DFT results

1. BrHgPSr [#25], -1% uniaxial strain along [010]: PBE+D3(BJ) lowest zone-center optical phonon frequency (negative if imaginary) 42.20 cm⁻¹
2. AgBr2In [#160]: DFT-PBEsol (remark: doubtful) electron effective mass m* 0.62 m0
3. ordered Ba0.5Ca0.5ZrO3 [#44]: DFT-PBE E_form -3.3 eV atom⁻¹
4. TiVSi2 [Pmm2], +2.4% biaxial strain in the (010) plane: MACE-MPA-0 (machine-learned potential) strain-induced change in total energy 7.561 meV/atom, average of the two in-plane principal stresses (tension taken as positive) 3.438 GPa
5. ordered InP0.5As0.25Sb0.25 [#6], +0.75% uniaxial strain along [001]: DFT-r2SCAN cell volume per atom 29 Å³ per atom
6. MoSSe [#187], +0.75% biaxial strain in the (0001) plane: PBE+D3(BJ) perpendicular strain ε⊥ along the (0001) normal -0.272 %
7. ordered Hf0.5Zr0.25Ti0.25O2 [#121], +0.8% uniaxial strain along [100]: DFT-PBE cell parameter along the c axis 10.51 Å, mass density 7.722 g/cm^3, nearest-neighbor distance averaged over all atoms 1.983 Å, shortest Hf nearest-neighbour distance 2.046 Å, longest center-to-vertex distance in the Hf coordination polyhedron 2.053 Å, average transverse strain -0.241 %
8. ordered Sn0.5Ge0.5Se0.5Te0.5 [#26]: DFT (LDA) (remark: doubtful: the gap is so narrow that the bands may be inverted) orientationally averaged effective hole mass (harmonic average) 0.271 m0
9. Pb2Pd [#140]: DFT-r2SCAN density of states within about 0.2 eV of the Fermi energy 0.485 states/eV per atom
10. ordered Sn0.25Si0.75C [#38], +1.6% uniaxial strain along [100], other dimensions held: SevenNet-l3i5 (machine-learned potential) lowest zone-center optical phonon frequency (negative if imaginary) 151.7 cm⁻¹
11. Hf2O6Ti [#21]: DFT-HSE06 calculated band-gap energy 6.0 eV
12. MnNi [#166]: DFT-PBE (remark: doubtful) density of states within about 0.2 eV of the Fermi energy 1.639 states/eV per atom, avg. Fermi velocity vF 2.807 10⁵ m/s
13. AlGa5Se6, freestanding sheet, -0.75% biaxial strain in its plane: DFT-r2SCAN calculated band-gap energy 2.6 eV
14. InGaTe2 [I222]: PET-MAD-S 1.6 (machine-learned potential) E_form -0.3 eV atom⁻¹
15. AlN7Sc3Y3 [#160]: DFT (LDA) E_form -2.3 eV atom⁻¹
16. Bi2Te3, sheet, +3% uniaxial strain along a shortest lattice vector: HSE06@PBE electron affinity χ 4.4 eV
17. HfMnO6Sr2 [#123], started as Pmmm: AM05 (remark: doubtful: it includes the strain energy of another functional's geometry) E_form -2.9 eV atom⁻¹
18. PdPt2Ti [#99]: SCAN avg. Fermi velocity vF 4.903 10⁵ m/s, electron spin polarization in an energy window around EF 11.88 %, max. atomic spin moment ms 0.550 μ_B
19. IrMn6Pt [#187]: DFT-PBE cell parameter a 5.203 Å, cell parameter along the c axis 4.047 Å, mass density 12.55 g/cm^3, nearest-neighbor distance averaged over all atoms 2.442 Å
20. B2Hf2Pt3Rh3 [#99]: DFT-r2SCAN calculated band-gap energy 0.0 eV
21. AgAuCuSn [#216]: DFT-PBEsol E_form 0.0 eV atom⁻¹
22. ordered Si2.5GeSn0.5C [#160]: DFT-r2SCAN cell parameter a 3.631 Å, cell parameter along the c axis 46.08 Å, mass density 4.056 g/cm^3, nearest-neighbor distance averaged over all atoms 2.126 Å
23. ordered K2Se0.25S0.75 [#221]: PET-OMat-S (machine-learned potential) E_form -1.1 eV atom⁻¹
24. CdSnO2 [P4mm]: PBE+D3 cell volume per atom 17 Å³ per atom